Zr2Co3Si (space group P63/mmc) | r2SCAN | λ at the reflectance dip 520 nm | minimum reflectance of the dip 54 %
ordered CuSe₁.₅S₀.₅ (space group Pm) | r2SCAN | λ at the reflectance dip 620 nm | minimum reflectance of the dip 22 %
Ge₂In₅Sr₄ (space group P2/m) | r2SCAN | λ at the reflectance dip 690 nm | minimum reflectance of the dip 46 %
Ba₂In₃Mg₆ (space group P-62m) | r2SCAN | λ at the reflectance dip 570 nm | minimum reflectance of the dip 48 %
La₂MgP₄Rh₃ (space group P-4m2) | r2SCAN | λ at the reflectance dip 520 nm | minimum reflectance of the dip 35 %
CoInNbRu (space group F-43m) | r2SCAN | λ at the reflectance dip 670 nm | minimum reflectance of the dip 49 %
Ge₂In₃Y₃Zn (space group P-62m) | r2SCAN | λ at the reflectance dip 600 nm | minimum reflectance of the dip 53 %
Au₂IrSn₆ (space group Immm) | r2SCAN | λ at the reflectance dip 410 nm | minimum reflectance of the dip 53 %